Computed values

Q: What does DFT-r2SCAN give for orthorhombic Nb4Ge3 (space group I222)?
A: The ρ_calc is 8.19 g/cm³, the decomposition energy (negative if stable) is 137 meV per atom, the cohesion energy is 5.71 eV/atom and the N(EF) is 0.50 per eV per atom.

Task: estimate the r2SCAN+U result for Ca2TiF6 (space group P-3m1).
Answer: ρ_calc 3.51 g/cm³ and decomposition energy (negative if stable) 9 meV per atom

In the lab, BeS (F-43m) shows a cohesive energy of 200 kcal/mol (four-coordinate structure). In the lab, BeS (cubic, F-43m) shows a density of 2.36 g/cm³ (298 K).
Q: What does DFT-r2SCAN give for hexagonal BeS (space group P63mc)?
A: The ρ_calc is 2.36 g/cm³, the decomposition energy (negative if stable) is -1218 meV per atom and the cohesion energy is 4.60 eV/atom.

Task: estimate the DFT-r2SCAN result for triclinic Ba3SrCu2Se4 (space group P1).
Answer: ρ_calc 5.15 g/cm³, decomposition energy (negative if stable) 68 meV per atom, cohesion energy 4.42 eV/atom and N(EF) 0.06 per eV per atom

Task: estimate the DFT-r2SCAN result for rhombohedral ScB (space group R-3m).
Answer: ρ_calc 3.38 g/cm³, decomposition energy (negative if stable) 24 meV per atom, cohesion energy 5.76 eV/atom and N(EF) 0.44 per eV per atom

Task: estimate the DFT-r2SCAN result for monoclinic Lu2ZrO5 (space group P21/c).
Answer: ρ_calc 8.36 g/cm³, decomposition energy (negative if stable) 19 meV per atom and cohesion energy 7.38 eV/atom

Task: estimate the DFT-r2SCAN result for orthorhombic Sr5P2O2 (space group Ima2).
Answer: ρ_calc 3.78 g/cm³, decomposition energy (negative if stable) 36 meV per atom and cohesion energy 4.39 eV/atom

Task: estimate the r2SCAN+rVV10 result for Mo3Bi (space group I4/mmm).
Answer: ρ_calc 10.47 g/cm³, decomposition energy (negative if stable) 37 meV per atom, cohesion energy 5.10 eV/atom and N(EF) 0.53 per eV per atom

Q: What does r2SCAN+rVV10 give for NbMoMn3P5 (space group P63mc)?
A: The ρ_calc is 5.90 g/cm³, the decomposition energy (negative if stable) is 24 meV per atom, the cohesion energy is 4.79 eV/atom and the N(EF) is 0.52 per eV per atom.

Task: estimate the r2SCAN+rVV10 result for trigonal SiSb4 (space group P-3m1).
Answer: ρ_calc 5.87 g/cm³, decomposition energy (negative if stable) 80 meV per atom, cohesion energy 3.12 eV/atom and N(EF) 0.10 per eV per atom

Q: What does r2SCAN+rVV10 give for monoclinic La2ZnRhSe6 (space group P21/c)?
A: The ρ_calc is 6.70 g/cm³, the decomposition energy (negative if stable) is 62 meV per atom and the cohesion energy is 4.66 eV/atom.

Task: estimate the DFT-r2SCAN result for orthorhombic Sr2LaAlO5 (space group Pbcm).
Answer: ρ_calc 5.39 g/cm³ and cohesion energy 6.14 eV/atom

Q: What does DFT-r2SCAN give for orthorhombic SrGa2Sn3 (space group Pnma)?
A: The ρ_calc is 5.62 g/cm³, the decomposition energy (negative if stable) is 40 meV per atom and the cohesion energy is 3.19 eV/atom.

Q: What does r2SCAN+rVV10 give for Pb2S (space group Pmma)?
A: The ρ_calc is 8.88 g/cm³, the decomposition energy (negative if stable) is 23 meV per atom, the cohesion energy is 3.52 eV/atom and the N(EF) is 0.21 per eV per atom.

Task: estimate the DFT-r2SCAN result for triclinic Hf7SiO16 (space group P1).
Answer: ρ_calc 9.46 g/cm³, decomposition energy (negative if stable) 96 meV per atom and cohesion energy 7.56 eV/atom

Experiment gives NbP (tetragonal, I41md) a density of 6.5 g/cm³ (298 K).
Q: What does DFT-r2SCAN give for hexagonal NbP (space group P-6m2)?
A: The ρ_calc is 6.42 g/cm³, the cohesion energy is 6.00 eV/atom and the N(EF) is 0.192 per eV per atom.